Simulation summary

DD-RSH-CAM run on monoclinic ZrO2 (space group P21/c), interstitial Si (remark: a further charge may be stable; a lower state may be missing; this method missed its lab check) finished: highest stable charge = 4 e, lowest stable charge = 0.00 e
HSE06//r²SCAN+rVV10 run on hydroxylated monoclinic HfO2(-111), with 2.3 terminal OH and 2.3 bridging OH per nm², after replacing 1.5 OH per nm² by F, 1.31 nm² cell finished: shift of the vacuum level from the unmodified surface (against the potential deep in the slab) = 0.16 eV
r²SCAN run on TaSiAs (space group P4/nmm), r2SCAN structure finished: ballistic conductance per area (across the (001) plane) = 0.245 ×10¹⁵ S/m², ballistic conductance per area (across the (100) plane) = 0.234 ×10¹⁵ S/m², ballistic conductance per area (across the (110) plane) = 0.230 ×10¹⁵ S/m², ballistic conductance per area (across the (101) plane) = 0.248 ×10¹⁵ S/m², ballistic conductance per area (across the (111) plane) = 0.242 ×10¹⁵ S/m²
r²SCAN run on 3C-SiC (space group F-43m), W on C's site finished: Bader charge of the W atom (defect charge +4) = 0.05 e, Bader charge of the W atom (defect charge +2) = -0.57 e
transition-state theory on HSE06-D3(BJ)//r²SCAN+rVV10 run on amorphous Si3N4 surface with 4.3 NH2 nm⁻² and 4.3 NH nm⁻², reaction N-H* + MoO2Cl2 → N-MoO2Cl* + HCl at a full inhibitor layer of pinacolborane (bound by HBpin + H* → BC6H12O2* + H2; 1.7 per nm²), 1.16 nm² supercell, gas pressure 10 Pa (remark: not checked against measurements; an unconfirmed saddle; its edge-sharing tetrahedra may be unusually reactive; one patch of a glass that a learned potential made; the slab has a lower form; with estimated vibrations) finished: Arrhenius activation energy of the reaction from the adsorbed state (400 °C) = 1.40 eV, log10 of the rate constant of the reaction from the adsorbed state in s⁻¹ (400 °C) = 2.7, log10 of the reaction probability per collision (400 °C) = -7.7
r²SCAN+rVV10 on rescaled r²SCAN geometries run on RhSi (space group Pnma), interstitial B, under 1 bar each of B2H6 and H2, if no compound forms (remark: not checked against measurements) finished: log10 of the solubility in B atoms per host atom (100 °C) = -11.5, log10 of the solubility in B atoms per host atom (400 °C) = -4.1
r²SCAN+rVV10 run on antipolar orthorhombic (Pbca) HfO2 with Sn on 18.8% of the cation sites, stress-free, one quasi-random Hf26Sn6O64 cell (remark: not checked against measurements) finished: calculated band gap (counting any defect levels) = 4.08 eV
rev-vdW-DF2 run on subsurface N interstitial at the Si-terminated IrSi(011) surface, axes b < a < c, 1.3 N atoms/nm², most stable site 2.15 to 4.3 Å deep (remark: a whole plane shifted sideways, so it may depend on the slab's size) finished: vibrational frequency of N in the fixed host (lowest of three modes) = 482 cm⁻¹, vibrational frequency of N in the fixed host (middle of three modes) = 586 cm⁻¹, vibrational frequency of N in the fixed host (highest of three modes) = 756 cm⁻¹
RPBE//r²SCAN+rVV10 run on α-cristobalite SiO2(101) with 4.9 single silanols per nm², etch step (*O)HfF3 + HF(g) → *OH + HfF4(g) (HF breaking the last Hf-O back bond; once the site has reacted with 2 HF; Hf in place of the reacting Si atom; the site also has a dative bond to *OH), 1.63 nm² cell (remark: r2SCAN+rVV10 missed its lab check on barriers; the reference surface relaxed to a lower form) finished: activation barrier (from the adsorbed state) = 0.80 eV, transition-state energy (relative to the separated reactants) = 0.36 eV, reverse barrier (from the adsorbed products) = 0.69 eV, overall barrier (largest rise from any state to a later one, desorption included) = 0.80 eV
PBEsol (partly with r²SCAN force constants) + T-matrix and Boltzmann transport run on bromellite (beryllium oxide), Sb(Be) center, charge state +1, free-carrier scattering neglected, defect concentration 1 × 10²⁰ cm⁻³, directionally averaged (remark: the same calculation in r2SCAN missed its lab check on dopants that give free carriers; the defect's scattering is probably a little low) finished: lattice thermal conductivity at 300 K (with only the defect's force-constant change) = 126 W/(m K)
HSE06 on r²SCAN+rVV10 geometries run on HfO2 + 3.12 at.% Ba (cation basis), orthorhombic Pbca, antipolar, with 1.56% of O sites empty to balance the dopant charge, Hf31BaO63 SQS supercell, one configuration, matched to the polar phase's (001) plane at -3% biaxial strain, own lowest-energy orientation (remark: not checked against measurements) finished: calculated band gap (counting any defect levels) = 5.80 eV
rev-vdW-DF2 run on CCHCCHCH(C)O on Ru(10-15) finished: net Bader charge on the adsorbate = -1.85 e, work function change on adsorption (one adsorbate per 1.35 nm²) = -0.14 eV, highest harmonic wavenumber of the adsorbate = 2985 cm-1
r²SCAN + transition-state theory with r²SCAN vibrations run on tetragonal Mo5Si3 (pentamolybdenum trisilicide) (space group I4/mcm, #140), Va(Mo) center (remark: this method missed its lab check on diffusion in compounds) finished: log10 of the defect's own diffusion coefficient in cm²/s at 300 °C (along c) = -19.6
HSE06 run on monoclinic B4C (boron carbide) (space group Cm, #8), F(C) center, Wyckoff 2a site, 4-fold coordinated by B, mean neighbour distance 1.56 Å finished: distance from the F atom to its nearest neighbour, B (charge +1) = 1.47 Å, displacement of the F atom from the lattice site (charge +1) = 0.70 Å, distance from the F atom to its nearest neighbour, B (charge -1) = 1.34 Å, displacement of the F atom from the lattice site (charge -1) = 0.99 Å
RPBE//rev-vdW-DF2 run on elementary step CH3CH* + * → CH3C* + H* on Pt(111) (remark: not checked against measurements) finished: reaction energy (each species adsorbed separately) = -0.77 eV
optB88-vdW//rev-vdW-DF2 run on SiOCH3 adsorbed on Si-terminated HfSi(210) (axes b < c < a) (remark: the same calculation in rev-vdW-DF2 missed its lab check) finished: formation energy (against CH4(g), H2O(g), SiH4(g) and H2(g)) = -0.24 eV